Computed values

Within r2SCAN+rVV10, NH2 adsorption on GaAs(110) bearing Ga–OH and As–H terminations, one per top atom (adsorbed without dissociation, 0.74/nm²) (remark: the surface is metastable, as it has a lower form; at best metastable, as a reacted form is lower in r2SCAN+rVV10; a bond of the surface opens) is found to have a shortest bond from adsorbate N to surface As of 2.27 Å, a shortest bond from adsorbate N to surface Ga of 1.92 Å, a shortest hydrogen bond (N-H···O, from the adsorbate's H to the acceptor) of 2.03 Å and a largest change in N-H bond length on adsorption of -0.011 Å.